Calculated properties

We ran r²SCAN on HSE06 geometries on Si(i) in 3C-SiC in F-43m (3C polytype, charge +2, spin 1, about C3v symmetry, nucleus: Si with 4 C at 1.82 to 2.01 Å and 1 Si at 2.38 Å, 2.38 Å from the atom with the most spin, mean of 3 alike) (remark: the ground state is unsure; the cell is far too small for this state; the isotropic part lacks core polarization) and found that its ²⁹Si Fermi contact term is -3.79 MHz and its b(²⁹Si) (A∥ = a + 2b) is -0.73 MHz.